DFT results

Task: estimate the rev-vdW-DF2//r²SCAN+rVV10 result for the reaction HBr(g) → HBr(surface, split or whole) on (10-10) face of β-Si$_3$N$_4$, initially adsorbate-free, following HBr uptake of 4.5 molecules/nm² (A = 1.32 nm² per surface cell) (remark: not checked against measurements; a rebuilt layer, which a real surface needn't reach).
Answer: average ΔE of reaction over the coverage range from zero to the present coverage -3.43 eV and incremental reaction energy, averaged from 3.0 per nm² up to this coverage -2.40 eV